MoTe2 (P-6m2); r2SCAN + spin-orbit coupling (remark: The undoped crystal's own electrons and holes change the coefficient by 10 μV/K or more up to 10¹⁹ per cm³ at 900 K, and the second set's often at heavier doping and lower temperature too. Those values hang on the gap, and on giving electrons and holes the same relaxation time. r2SCAN usually makes a gap too narrow. HSE06 gives these bands a gap of 1.25 eV); undoped carriers of each sign (600 K): 1.5e+16 per cm³; undoped carriers of each sign (900 K): 8.2e+17 per cm³
VInF4 (C2/c, monoclinic); r2SCAN+U; rms displacement along one axis at 298 K (In): 0.166 Å; rms displacement along one axis at 298 K (V): 0.085 Å; rms displacement along one axis at 298 K (F): 0.126 Å
N-melilite (Y2Si3O3N4); r2SCAN; rms displacement along one axis at 0 K (Y): 0.037 Å; rms displacement along one axis at 0 K (Si): 0.039 Å; rms displacement along one axis at 0 K (O): 0.054 Å; rms displacement along one axis at 0 K (N): 0.054 Å
BaAl2Te2Se2 (Cccm); r2SCAN and r2SCAN+rVV10; highest polar longitudinal frequency: 381 cm-1
BiBa2O4 (P1, triclinic); HSE06 + spin-orbit coupling; undoped Seebeck coefficient (300 K): -298 μV/K; undoped Seebeck coefficient (600 K): -174 μV/K; undoped Seebeck coefficient (900 K): -137 μV/K
Cd5TeSe4 (P3m1, trigonal), electrons as charge carriers; HSE06 + spin-orbit coupling; Seebeck coefficient at 300 K (doping 1e+18 per cm³): -218 μV/K; Seebeck coefficient at 300 K (doping 1e+19 per cm³): -68 μV/K
RuTiGe (Ima2, orthorhombic), holes in the valence band; HSE06 + spin-orbit coupling; Seebeck coefficient at 900 K (doping 1e+18 per cm³): -3 μV/K; Seebeck coefficient at 900 K (doping 1e+19 per cm³): -3 μV/K; Seebeck coefficient at 900 K (doping 1e+20 per cm³): -2 μV/K; Seebeck coefficient at 900 K (doping 1e+21 per cm³): 1 μV/K
Bi2Ca2Sr (P-3m1, trigonal), at 300 K; r2SCAN+rVV10; median free path (heat carriers): 46 nm; median speed (heat carriers): 1.7 km/s; median lifetime (heat carriers): 26 ps
InAgTeS4 (Imma, orthorhombic), holes in the valence band; HSE06 + spin-orbit coupling; Seebeck coefficient at 600 K (doping 1e+18 per cm³): 759 μV/K; Seebeck coefficient at 600 K (doping 1e+19 per cm³): 561 μV/K; Seebeck coefficient at 600 K (doping 1e+20 per cm³): 362 μV/K; Seebeck coefficient at 600 K (doping 1e+21 per cm³): 166 μV/K
ZnGaON (Pmc21), at 600 K; r2SCAN; lattice thermal conductivity: 17 W/(m K); isotopically pure lattice thermal conductivity: 17 W/(m K); lattice thermal conductivity in 100 nm grains: 9.1 W/(m K); lattice thermal diffusivity: 5.1 mm²/s; isochoric heat capacity: 3.27 MJ/(m³ K); heat capacity weighted anharmonic linewidth percent of frequency: 2.2
C16H10CdN6S2 (P-1, triclinic); r2SCAN+rVV10; mean phonon frequency (Cd): 102 cm-1; mean phonon frequency (C): 854 cm-1; mean phonon frequency (N): 642 cm-1; mean phonon frequency (H): 1677 cm-1; mean phonon frequency (S): 229 cm-1
SnB2F8 (C2/m, monoclinic), electrons as charge carriers; HSE06 + spin-orbit coupling; highest power factor over relaxation time (300 K): 4.5 ×10¹⁰ W/(m K² s); highest power factor over relaxation time (600 K): 11 ×10¹⁰ W/(m K² s); highest power factor over relaxation time (900 K): 16 ×10¹⁰ W/(m K² s)